Calculated properties

ordered Ta$_{0.25}$Nb$_{0.75}$P [Pm, #6], V$_{Ta}^{×}$ center, 32-atom supercell, elemental reference states by DFT (PBE) -> defect formation energy 2.11 eV
PbCdTe$_{2}$ [R$\bar{3}$m, #166], V$_{Pb}^{×}$ center, 28-atom supercell, elemental reference states by DFT (PBEsol) -> defect formation energy 1.42 eV
Ga$_{3}$AsN$_{2}$ [Cmc2$_{1}$, #36], V$_{Ga}^{×}$ center (3-fold site), 36-atom supercell, elemental reference states by WC (remark: doubtful: it includes the strain energy of another functional's geometry) -> defect formation energy 4.78 eV
FeCr$_{2}$S$_{4}$ [Fd$\bar{3}$m, #227], Fe$_{Cr}^{×}$ center, 28-atom supercell, elemental reference states by r2SCAN meta-GGA (remark: doubtful: it includes the strain energy of another functional's geometry) -> defect formation energy 1.37 eV
NbMoC2 [Pmm2], neutral C vacancy (next to 4 Mo and 2 Nb), 32-atom cell, from the pure elements by PET-OMAD-S (machine-learned potential) -> defect formation energy 1.37 eV
TiSnS$_{3}$Se [P3m1, #156], Sn$_{i}^{×}$ center, 24-atom supercell, elemental reference states by PET-OMat-S+D3(BJ) (machine-learned potential) -> defect formation energy 0.32 eV
ordered Hf$_{0.25}$Zr$_{0.25}$Ti$_{0.5}$O$_{2}$ [Pm, #6], V$_{O}^{×}$ center (site 5 of 8), 24-atom supercell, elemental reference states by DFT (PBE) -> defect formation energy 5.14 eV
ordered Ga$_{0.2}$Al$_{0.8}$P [Cm, #8], Ga$_{Al}^{×}$ center (site 3 of 4), 30-atom supercell, elemental reference states by DFT (PBE) (remark: doubtful) -> defect formation energy 0.43 eV
Ba$_{2}$LaTaO$_{6}$ [R$\bar{3}$, #148], V$_{O}^{×}$ center, 30-atom supercell, elemental reference states by r2SCAN+rVV10 (remark: doubtful: it includes the strain energy of another functional's geometry) -> defect formation energy 6.89 eV
MnBi$_{2}$Te$_{4}$, V$_{Te}^{×}$ center (next to 3 Bi) in a sheet, 28-atom supercell, elemental reference states by PET-OMat-S (machine-learned potential) -> defect formation energy 1.35 eV
ZrTe$_{5}$, V$_{Zr}^{×}$ center in a sheet, supercell of 36 atoms, under zirconium-rich conditions by DFT (PBEsol) (remark: doubtful: it includes the strain energy of another functional's geometry) -> defect formation energy 4.72 eV
TaCuAl$_{10}$ [P$\bar{1}$, #2], V$_{Al}^{×}$ center (next to 10 Al, 1 Cu and 1 Ta), 36-atom supercell, elemental reference states by DFT (PBE) (remark: doubtful: it includes the strain energy of another functional's geometry) -> defect formation energy 0.50 eV
CaCuP [P6$_{3}$/mmc, #194], V$_{P}^{×}$ center, 24-atom supercell, elemental reference states by DFT-LDA (remark: doubtful: it includes the strain energy of another functional's geometry) -> defect formation energy 3.95 eV
ordered Mg$_{0.125}$Zn$_{0.875}$O [Pm, #6], V$_{O}^{×}$ center (site 3 of 8), 32-atom supercell, elemental reference states by MACE-MPA-0 (machine-learned potential) -> defect formation energy 4.32 eV
wurtzite AlN [P6$_{3}$mc, #186], V$_{Al}^{×}$ center, supercell of 36 atoms, under aluminum-rich conditions by r2SCAN meta-GGA -> defect formation energy 9.57 eV
ordered Mg$_{0.75}$Zn$_{0.25}$O [P4/mmm, #123], V$_{O}^{×}$ center (site 3 of 3), +1.6% biaxial (001) strain, 32-atom supercell, elemental reference states by DFT (PBE) -> defect formation energy 5.26 eV
YScInN$_{3}$ [P3m1, #156], V$_{In}^{×}$ center (site 2 of 2), 36-atom supercell, elemental reference states by MACE-MPA-0 (machine-learned potential) -> defect formation energy 1.96 eV
TiMoS$_{2}$Se$_{2}$ [P3m1, #156], Mo$_{i}^{×}$ center, 24-atom supercell, elemental reference states by RPBE (remark: doubtful: it includes the strain energy of another functional's geometry) -> defect formation energy 0.42 eV
tausonite (SrTiO$_{3}$), V$_{Sr}^{×}$ center, 40-atom supercell, elemental reference states by DFT (PBE) (remark: doubtful: it includes the strain energy of another functional's geometry) -> defect formation energy 8.16 eV
CsCl-type YCu, V$_{Cu}^{×}$ center, supercell of 32 atoms, under yttrium-rich conditions by DFT (PBEsol) -> defect formation energy 0.62 eV
CdZn$_{5}$ [P$\bar{6}$m2, #187], V$_{Cd}^{×}$ center, supercell of 24 atoms, under cadmium-rich conditions by r2SCAN meta-GGA -> defect formation energy -0.22 eV
ZrSi3O8 [P3], neutral O vacancy (site 3 of 4), 36-atom cell, from the pure elements by DFT (PBEsol) -> defect formation energy 5.33 eV
In2AlSb3 [P3m1], neutral Sb vacancy (next to 1 Al and 3 In), 24-atom cell, from the pure elements by DFT (PBEsol) -> defect formation energy 2.17 eV
NaGdO$_{2}$ [I4$_{1}$/amd, #141], V$_{O}^{×}$ center, 32-atom supercell, elemental reference states by SevenNet-l3i5 (machine-learned potential) -> defect formation energy 6.85 eV
MgCaZnO$_{3}$ [P3m1, #156], V$_{O}^{×}$ center (next to 3 Mg and 1 Zn), 24-atom supercell, elemental reference states by DFT (PBE) (remark: doubtful: it includes the strain energy of another functional's geometry) -> defect formation energy 5.05 eV
ordered Hf$_{0.25}$Zr$_{0.75}$O$_{2}$ [P1, #1], Hf$_{Zr}^{×}$ center (site 3 of 3), 36-atom supercell, elemental reference states by optB88-vdW (remark: doubtful: it includes the strain energy of another functional's geometry) -> defect formation energy -0.30 eV
LaZnSbO [P4/nmm, #129], V$_{Sb}^{×}$ center, 32-atom supercell, elemental reference states by PET-OMAD-S+D3(BJ) (machine-learned potential) -> defect formation energy 1.26 eV
In$_{2}$GaP$_{2}$As [P3m1, #156], V$_{P}^{×}$ center (next to 3 Ga and 1 In), 24-atom supercell, elemental reference states by PET-OMAD-S (machine-learned potential) -> defect formation energy 2.44 eV
scheelite-type LuVO$_{4}$, H$_{i}^{×}$ center, 24-atom supercell, elemental reference states by rSCAN (remark: doubtful: it includes the strain energy of another functional's geometry) -> defect formation energy 0.43 eV
Ag [C2/m, #12], V$_{Ag}^{×}$ center (site 2 of 2), 27-atom supercell, elemental reference states by DFT (PBEsol) (remark: doubtful) -> defect formation energy 0.92 eV
vacancy-ordered double perovskite Rb2WCl6 [Fm-3m], neutral Cl vacancy, 36-atom cell, from the pure elements by r2SCAN meta-GGA -> defect formation energy 3.42 eV
KMgBi [P4/nmm, #129], O$_{i}^{×}$ center, 24-atom supercell, elemental reference states by DFT (PBE) -> defect formation energy -2.51 eV